{"compound": "interstitial H near the a-Al2O3/a-InGaZn4O7 interface", "system": "2.1 Å from interface 2 in a-InGaZn4O7, bonded to 1 O for q = +1 and to 1 O for q = -1", "method": "TASK", "remark": "one site in one model; one charge is only metastable; the glass itself may hold the carrier; includes a wider rearrangement of the stack; the H stays a proton, with its electrons on the stack's own atoms; not converged with the cell's size; its depth differs with its charge; the same calculation in HSE06 missed its lab check", "defect level (+1/-1) above EV of a-InGaZn4O7 [eV]": 2.28}
{"compound": "interstitial O near the a-HfO2/a-InGaZn4O7 interface", "system": "within amorphous HfO2, 1.2 Å off interface 1, attached to 2 O in charge state q = +2, to 2 Hf and 1 Zn in charge state q = -2", "method": "HSE06 hybrid DFT", "remark": "one site in one model; a metastable level; the glass itself may hold the carrier; the defect moves or rebonds away from this site; this method missed its lab check", "defect level (+1/0) above EV of a-InGaZn4O7 [eV]": 0.40, "trap level (+1/0) below EC of a-InGaZn4O7 [eV]": 2.07, "defect level (+1/0) above EV of a-HfO2 [eV]": 0.14, "trap level (+1/0) below EC of a-HfO2 [eV]": 5.41, "defect level (0/-1) above EV of a-InGaZn4O7 [eV]": 2.19, "trap level (0/-1) below EC of a-InGaZn4O7 [eV]": 0.28}